DFT results

## amorphous Ta2O5 surface with a coverage of 4.7 OH/nm², etch step *Ta + *OH + HF(g) + NH3(g) → *Ta-F + H2O(g) + NH3(g) (HF turning OH into H2O, with NH3 as the proton's relay), at a site with one Ta that starts bonded to O at 1.88, O at 1.89, O at 1.90, O at 1.91 and O at 2.05 Å, 1.27 nm² cell
RPBE//r2SCAN+rVV10 results
remark: not checked against measurements; a higher saddle may lie on the way; one patch of a glass that a learned potential made; the saddle covers only a later part of the step; the saddle covers only part of the step; the surface is metastable, as it has a lower form
reverse barrier (from the adsorbed products): 0.12 eV

## TaN (P-6m2, #187), self-supporting film (orientation (0001), thickness 1.3 nm), 9 atomic layers, Ta-terminated on both sides, ordered O adlayer of 6.7 atoms/nm² on the top surface, T = 300 K, transport along [11-20]
PBEsol on rescaled r2SCAN geometries results
remark: not checked against measurements; a slightly lower magnetic state may exist
ballistic conductance per width: 7.98 G₀/nm
ballistic conductance per cross-sectional area: 0.478 ×10¹⁵ S/m²
ratio to the bulk's ballistic conductance per area: 10.3
ratio to the bulk's conductivity (at the same constant relaxation time): 9.86

## 3C-SiC (F-43m, #216), Au atom occupying a Si lattice site (AuSi), 3C structure, defect charge +2, electron spin 1/2, nearly C3v-symmetric
r2SCAN on HSE06 geometries results
net spin on all the Au atoms: 0.18 electrons
net spin on all the C atoms: 0.75 electrons
net spin on all the Si atoms: 0.07 electrons

## initially bare α-Al2O3(0001), then modified (O replaced by 2 F: 0.7 per nm²), recoil ejection of F from the surface, kick along the outward normal to the F atom, which has 3 F-Al bonds to the surface and lies 2.33 Å below the highest atom, 1.37 nm² cell at 0 K
HSE06 on r2SCAN geometries results
remark: not checked against measurements
frozen-atom removal energy (to take neutral F far away with every atom frozen): 7.57 eV

## Si2Cl6* splitting into 2 SiCl3* on Si-terminated TaSi2(10-12) precovered with 5.2 I per nm², simulation cell of 1.53 nm² in the surface plane
harmonic transition-state theory on optB88-vdW//rev-vdW-DF2 results
remark: the same calculation in rev-vdW-DF2 missed its lab check on clean surfaces' barriers; only an estimate, as no saddle converged; may be too fast, as any rise to the separated fragments isn't counted
log10 of the forward rate constant in s⁻¹ (200 °C): -8.5
log10 of the forward rate constant in s⁻¹ (300 °C): -4.5
log10 of the forward rate constant in s⁻¹ (400 °C): -1.7
log10 of the reaction probability per collision from the gas (300 °C, if the layer doesn't block it): -15.1

## periclase (MgO), Re atom occupying a Mg lattice site (ReMg), spin magnetic moments of 1 and 2 μB in charge states +4 and +3, respectively
r²SCAN results
remark: an unsure charge correction; one charge would lose its carrier to a band
mass-weighted displacement ΔQ between the charge states (+4/+3): 0.99 amu^½ Å
largest displacement of an atom between the charge states (+4/+3): 0.08 Å

## h-BN-like GaN with 33.3% Lu substitution on the cation sublattice, layers constrained to be planar, pinned to the wurtzite polymorph's (0001) surface mesh, biaxial in-plane strain of 0%, cation disorder from a single Ga32Lu16N48 SQS
HSE06 on r2SCAN+rVV10 geometries results
remark: not checked against measurements
energy relative to the wurtzite film: 358.8 meV per formula unit

## second transition state in the aqueous cleavage of the Si-O bond of Si(OH)2F-OH by acid hydrolysis with H3O⁺, 3 further explicit waters, etchant at 1 mol/L, associative path; at this point: H transfer
B3LYP-D4/C-PCM results
Si-O distance (bond to the leaving group): 1.691 Å
magnitude of the imaginary frequency: 462 cm-1